Calculated properties

1. Zn3GaO4 (space group I-42m), neutral Ga-on-Zn antisite (site 2 of 2), 32-atom cell: r2SCAN+D4 mean density of states in a window of roughly ±0.4 eV centred on E_F 0.116 states/eV per atom
2. Co9AgCu2 (space group C2/m), Au substituting for Cu, 1/8 substitution: PBEsol mean density of states in a window of roughly ±0.4 eV centred on E_F 1.187 states/eV per atom, spin polarization near the Fermi level -74.21 %, total spin magnetic moment of the cell 60.83 Bohr magnetons, largest local spin magnetic moment μ_spin 1.774 Bohr magnetons
3. Fe2Co3Pt (space group P4/mmm), neutral Pt vacancy, supercell of 24 atoms: PBEsol mean density of states in a window of roughly ±0.4 eV centred on E_F 0.870 states/eV per atom, spin polarization near the Fermi level -52.41 %, total spin magnetic moment of the cell 43.45 Bohr magnetons, largest local spin magnetic moment μ_spin 2.813 Bohr magnetons
4. Co5Ag3 (space group P3m1), Zn substituting for Co (site 5 of 5), 5% Zn: r2SCAN (remark: doubtful: the cells may differ in a second way, such as a distortion that only some of them made, so their differences needn't come from the stated change) mean density of states in a window of roughly ±0.4 eV centred on E_F 0.724 states/eV per atom, spin polarization near the Fermi level -63.25 %, total spin magnetic moment of the cell 36.21 Bohr magnetons, largest local spin magnetic moment μ_spin 2.058 Bohr magnetons
5. TiCu3Zn4 (space group P4/mmm): optB86b-vdW mean density of states in a window of roughly ±0.4 eV centred on E_F 0.489 states/eV per atom
6. CaLaAuCu (space group F-43m): PBEsol mean density of states in a window of roughly ±0.4 eV centred on E_F 0.667 states/eV per atom
7. LaAu6 (space group C2/c), neutral Au vacancy (site 1 of 3), 28-atom cell: r2SCAN+SOC mean density of states in a window of roughly ±0.4 eV centred on E_F 0.368 states/eV per atom
8. HfZrCGe (space group P-6m2), neutral Zr vacancy, supercell of 32 atoms: optB88-vdW mean density of states in a window of roughly ±0.4 eV centred on E_F 0.317 states/eV per atom